Computed values

[r2SCAN on HSE06 geometries] 4H-SiC, Mg incorporated on the Si sublattice, 4H polytype, charge +1, spin 3/2, on the quasi-cubic site of Si, about C3v symmetry, nucleus: Si with 4 C at 1.86 to 1.90 Å, 1.86 Å from the atom with the most spin, mean of 6 alike: local spin population from Voronoi analysis = 0.003 electrons
[PBEsol on HSE06 geometries] diamond cubic Si (Fd3̄m, No. 227), Au at a substitutional site paired with the H interstitial, charge +1, spin 1/2, about C1 symmetry, nucleus: Si with 4 Si at 2.35 to 2.36 Å, 3.8 Å from the atom with the most spin: local spin population from Voronoi analysis = 0.030 electrons
[DD-PBE0 on HSE06 geometries] β-Si₃N₄, Ta interstitial, charge -2, spin 1/2, about C1 symmetry, nucleus: Si with 4 N at 1.73 to 1.76 Å, 3.51 Å from the atom with the most spin (remark: a lower, rearranged state exists): local spin population from Voronoi analysis = 0.006 electrons
[PBEsol on HSE06 geometries] α-quartz SiO₂ (P3₂21, No. 154), B incorporated on the Si sublattice paired with the Cu interstitial, charge -1, spin 1/2, about C2 symmetry, nucleus: Si with 4 O at 1.65 to 1.71 Å and 1 Cu at 2.34 Å, 2.34 Å from the atom with the most spin (remark: this charge is never the stable one): local spin population from Voronoi analysis = 0.186 electrons
[DD-PBE0 on HSE06 geometries] monoclinic HfO₂ (P2₁/c, No. 14), Hf self-interstitial, charge +1, spin 1/2, about C1 symmetry, nucleus: Hf with 7 O at 2.04 to 2.25 Å, 5.26 Å from the atom with the most spin: local spin population from Voronoi analysis = 0.006 electrons